1. gaseous C6F6⁺, doublet, cation of: hexafluorobenzene: ωB97X-D3(BJ) shortest C-F bond length 1.284 Å, longest C-F bond length 1.302 Å, shortest C-C bond length 1.365 Å, longest C-C bond length 1.429 Å
2. gaseous Hhfac⁺, doublet, cation of: hexafluoroacetylacetone (enol): ωB97X-D3(BJ) shortest C-F bond length 1.314 Å, longest C-F bond length 1.332 Å, shortest C-C bond length 1.445 Å, longest C-C bond length 1.552 Å, shortest C-O bond length 1.220 Å, longest C-O bond length 1.259 Å